rev-vdW-DF2 predicts that the surface step NH3* + O* → NH2* + OH* on the (0001) face of ruthenium (remark: not checked against measurements) has a reaction energy (each species adsorbed separately) of 0.55 eV.
r2SCAN+rVV10//rev-vdW-DF2 predicts that the elementary step SiHCl* + * → SiH* + Cl* on Mo(321) (remark: not checked against measurements) has a reaction energy (each species adsorbed separately) of -1.32 eV.